Computed values

When Y(i) in tetragonal Ta4N5 (I4/m, #87) is calculated with DFT (r2SCAN), the partial charge on yttrium from Bader analysis is 1.70 e, the local magnetic moment on Y is 0 μB, the Ω_rel is 12.5 Å^3 and the minimum Y-N distance is 2.27 angstrom.
When interstitial O in amorphous Ga-Zn oxide (Ga:Zn = 1:2) (at a site where it rests at charge 0 as a peroxide ion, with O bonded to Ga at 1.94 Å, Ga at 1.94 Å, and O bonded to Zn at 2.05 Å, Zn at 2.06 Å, Fermi level at the conduction band minimum, against ½O2) is calculated with DD-PBE0 (remark: a learned potential made the glass; not checked against measurements, and a related check on crystals missed; one site in one model; a lower form exists; includes a lasting rearrangement of the glass), the defect formation energy E^f[X^q] for q = -2 is -3.05 eV.
When a Ga(In)-N(O) pair in bixbyite In2O3 (Ia-3, #206) (charge 0, spin 1/2, on the In site with 6 O at a mean 2.19 Å, about C1 symmetry, nucleus: In with 5 O at 2.17 to 2.21 Å and 1 N at 2.25 Å, 2.25 Å from the atom with the most spin) is calculated with DD-PBE0 on HSE06 geometries (remark: the isotropic part lacks core polarization), the isotropic hyperfine coupling constant a_iso for ¹¹⁵In is -146 MHz and the anisotropic ¹¹⁵In hyperfine interaction constant b (A∥ = a + 2b) is 2.62 MHz.
We ran HSE06 on r2SCAN geometries on an O atom (bonded to 1 In and 2 Ga; 3.48 Å from the defect) at an O vacancy holding one H (charge +1; as H on metal; the missing O was bonded to 3 Ga; nearest metals Ga at 1.8 Å, Ga at 1.8 Å, Ga at 3.3 Å, Ga at 3.4 Å and Ga at 3.4 Å) in amorphous 1:3:2 indium-gallium-zinc oxide (remark: such values missed their lab check; a learned potential made the glass) and found that its ¹⁷O quadrupolar coupling constant C_Q is 5.40 MHz.
We ran DFT (PBEsol) on the band of the rock of CH3 bonded to Si (mixed with the antisymmetric Si-C stretch of CH3 bonded to Si; the 2nd highest in wavenumber of 3 such; 2 modes per cell) at the reacting site after the step Si-H* + SiMe3(NMe2) → Si-SiMe3* + HNMe2 on Si(110) with a full monolayer of H in on-top sites (1.3 nm² supercell) (remark: not checked against measurements; the product may have lower forms) and found that its out-of-plane IR intensity per cell is 0.1 km/mol.
We ran HISS + one-dimensional multiphonon theory with HSE06 coupling on a Si(Hf)-H(i) pair in monoclinic HfO2 (P21/c, #14) (spin magnetic moments of 0 and 1 μB in charge states +1 and 0, respectively) (remark: one charge is never the lowest (negative U); one vibration describes it poorly; from an extrapolated curve; other routes probably dominate; such values missed their lab check badly, and real capture can be far faster) and found that its direct multiphonon-emission cross section for conduction-band electron capture at 300 K, q = +1 is 8.2e-19 cm².
We ran RPBE//rev-vdW-DF2 on CH3O(ads) on Rh(111) precovered with cyclopentadienyl (Cp) groups at 1.9 per nm² (1.57 nm² surface supercell) (remark: the same calculation in rev-vdW-DF2 missed its lab check on clean surfaces) and found that its reaction energy to form it from the gases CH4, H2O and H2 is 1.89 eV.
We ran HSE06//r2SCAN+rVV10 on initially clean monoclinic WO3(001) with 0.9 HF per nm² adsorbed (surface unit cell of 1.08 nm²) and found that its E_HOMO of the slab's top half (vs. vacuum level) is -8.97 eV and its conduction band minimum of the slab's upper half relative to vacuum is -6.53 eV.
When O migration by the interstitial mechanism in Ta2C (P-3m1) is calculated with DFT (r2SCAN) (remark: not checked against measurements), the energy barrier to diffusion parallel to the (001) plane uncorrected for zero-point vibrations is 1.83 eV and the ZPE-corrected diffusion barrier in the (001) plane is 1.79 eV.
When the earliest intermediate in the H2O2 oxidation, in water, of the Ge-Si linkage of the SiGe cluster model GeH2(SiH3)-SiH3 (6 further explicit waters, etchant at 1 mol/L, multistep oxidation; at this point: with the bond whole) is calculated with B3LYP-D4/C-PCM, the d(Ge–Si) for the bond to the leaving group is 2.411 angstrom.
When the formation of CH3* and OH* from CH3OH* on molybdenum (321) precovered with CH2CHCH2 at an areal density of 2.7 × 10¹⁴ cm⁻² (1.11 nm² surface supercell) is calculated with RPBE//rev-vdW-DF2 (remark: a structure isn't fully relaxed), the activation energy of the reverse reaction from the separately adsorbed products is 2.27 eV and the change in apparent activation energy relative to the clean surface, both measured from the gas phase is 0.60 eV.
When Ru(C) in cubic C (Fd-3m, #227) (charge -1, spin 1/2, about C3v symmetry, nucleus: Ru with 12 C at 1.81 to 2.58 Å, part of the defect and with the most spin) is calculated with hybrid DFT (HSE06) (remark: transition-metal guests' couplings missed their lab check; the orbital term is left out, and may be large), the ¹⁰¹Ru HFC tensor eigenvalue with the smallest absolute value is 41.7 MHz, the principal ¹⁰¹Ru hyperfine coupling constant (intermediate in magnitude) is 41.7 MHz, the principal component of the ruthenium-101 hyperfine interaction with the greatest magnitude is -111 MHz and the A_iso,cp(¹⁰¹Ru) is 7.87 MHz.